Calculated properties

Compound; Symmetry; System; Theory; Remark; Result
ordered Ge0.5Si0.5O2; P-421m; -; revPBE+D3(BJ); doubtful: it includes the strain energy of another functional's geometry; enthalpy of formation -2.08 eV/atom
AlGaF6; P4/mmm; -; DFT (PBEsol); -; CBM effective mass 0.52 mₑ
filled skutterudite LaFe4Sb12; -; Co_Fe, Co doping level: 25%; DFT (PBE); doubtful: the average over energy may be far from the value at the Fermi level itself, and can even change the other way; density of states within about 0.4 eV of the Fermi energy 0.237 states/eV per atom
Li6VBr4Cl4; I4/mmm; -; PET-OMat-S (machine-learned potential); -; "G_H 15.54 GPa; Young's modulus (Voigt–Reuss–Hill average) 38.32 GPa; largest normal-mode wavenumber at the simulation cell's Brillouin-zone center 395.8 cm⁻¹; Voigt-Reuss-Hill Poisson ratio ν_VRH 0.233; longitudinal acoustic velocity (polycrystalline average) 3.859 km s⁻¹; aggregate shear-wave velocity V_S 2.277 km s⁻¹"
Cu3BrI2; Imm2; -; PET-OMAD-S (machine-learned potential); -; volume 24.8 Å3/atom
Nb2Mo3 (110) surface; C2/m; film 12.7 angstroms in thickness; PET-OMat-S (machine-learned potential); -; E_surf 2.73 J m⁻²
ZrSiO4; F-43m; (110) surface, 11.7 Å film; PW91; -; E_vac − E_VBM 5.58 eV
Tl3NbSe4; I-43m; -; DFT (PBE); -; lattice constant a 8.041 angstrom